SrCa3Ru2Ga2 [Cm] / DFT (PBEsol) / density of states within about 0.4 eV of the Fermi level: 0.677 states/eV per atom / energy of mixing from Sr2RuGa and Ca2RuGa in the R3m structure: 2.296 meV/atom
MgZnGaAl2 [I4mm], Li_Mg, sublattice concentration 1/5 / HSE06 hybrid DFT / density of states within about 0.4 eV of the Fermi level: 0.196 states/eV per atom
TiSi3TaC5 [P3m1] / r2SCAN meta-GGA / density of states within about 0.4 eV of the Fermi level: 0.191 states/eV per atom
ZrTi2N4 [Cmcm], Se_N (next to 2 Ti and 2 Zr), sublattice concentration 1/24 / vdW-DF3-opt1 / density of states within about 0.4 eV of the Fermi level: 0.097 states/eV per atom
MnFe4Co [P3m1], neutral Mn-on-Fe antisite (next to 3 Co, 6 Fe and 3 Mn), 54-atom cell / r2SCAN+rVV10 / density of states within about 0.4 eV of the Fermi level: 1.277 states/eV per atom
SrY2Ag2Al7 [R-3m], Cd substituting for Al (7-fold site), 1 in 28 / HSEsol / density of states within about 0.4 eV of the Fermi level: 0.338 states/eV per atom
MgTiPdIn [P4mm] / HSE06 hybrid DFT / density of states within about 0.4 eV of the Fermi level: 0.496 states/eV per atom
Sc4Rh2Ga [R-3m], Al_Ga, sublattice concentration 1/4 / HISS / density of states within about 0.4 eV of the Fermi level: 0.380 states/eV per atom
Ir5InAl4 [P4/mmm], Tl substituting for In, 1 in 4 / r2SCAN meta-GGA / density of states within about 0.4 eV of the Fermi level: 0.212 states/eV per atom
Ti4PdS8 [C2/m], neutral v_S (site 2 of 3), 26-atom host supercell / r2SCAN meta-GGA / density of states within about 0.4 eV of the Fermi level: 0.462 states/eV per atom
TlSe-type InGaSe2 [I4/mcm], neutral Ga_Se, 32-atom host supercell / r2SCAN meta-GGA / density of states within about 0.4 eV of the Fermi level: 0.110 states/eV per atom
A15 Ta3Au [Pm-3n], Na substituting for Au, 1 in 8 / HSE06 hybrid DFT / density of states within about 0.4 eV of the Fermi level: 0.864 states/eV per atom
Sc6Ir5Pt [Cmmm] / r2SCAN meta-GGA / density of states within about 0.4 eV of the Fermi level: 0.330 states/eV per atom
Ta4Al3 [P6/mmm] / optB88-vdW / density of states within about 0.4 eV of the Fermi level: 0.753 states/eV per atom
Pt4Ag5 [I4/mmm], neutral Pt-on-Ag antisite (next to 6 Ag and 6 Pt), 27-atom cell / optB88-vdW / density of states within about 0.4 eV of the Fermi level: 0.762 states/eV per atom
Heusler NbCo2Al [Fm-3m], Pb substituting for Co, 1 in 16 / r2SCAN meta-GGA / density of states within about 0.4 eV of the Fermi level: 0.236 states/eV per atom / spin polarisation near the Fermi level: 61.01 % / net spin moment of the cell: 16.99 μB / largest spin moment on one atom: 1.317 μB
A15 niobium-germanium, Ir_Ge, dopant: Ir, 12.5% / r2SCAN meta-GGA / density of states within about 0.4 eV of the Fermi level: 0.909 states/eV per atom
EuGe2-type barium disilicide, neutral K_i, 54-atom host supercell / r2SCAN meta-GGA (remark: doubtful: the cells may differ in a second way, such as a distortion that only some of them made, so their differences needn't come from the stated change) / density of states within about 0.4 eV of the Fermi level: 0.298 states/eV per atom
Fe6IrGa [R-3m], Hg_Ga, sublattice concentration 1/4 / DFT-LDA / density of states within about 0.4 eV of the Fermi level: 0.892 states/eV per atom / spin polarisation near the Fermi level: -19.16 % / net spin moment of the cell: 59.74 μB / largest spin moment on one atom: 2.501 μB
Heusler MnCo2Si [Fm-3m] / BEEF-vdW / density of states within about 0.4 eV of the Fermi level: 0.345 states/eV per atom / spin polarisation near the Fermi level: 83.47 % / largest spin moment on one atom: 3.014 μB; vs lab value: ordered moment = 3.57 μB (Heusler, for Mn)
ThSi2-type YSi2 [I41/amd], Re substituting for Si, 1 in 20 / SCAN+rVV10 / density of states within about 0.4 eV of the Fermi level: 0.427 states/eV per atom
TiPtGa [P6_3/mmc], Hf_Ti, sublattice concentration 1/12 / r2SCAN meta-GGA / density of states within about 0.4 eV of the Fermi level: 0.616 states/eV per atom
Ni2AuCu8 [C2/m] / r2SCAN meta-GGA / density of states within about 0.4 eV of the Fermi level: 0.489 states/eV per atom
ZrTi3V2Si6 [Pm], neutral Zr-on-V antisite (next to 8 Si, 2 Ti and 2 V), 24-atom cell / DFT (PBEsol) / density of states within about 0.4 eV of the Fermi level: 0.623 states/eV per atom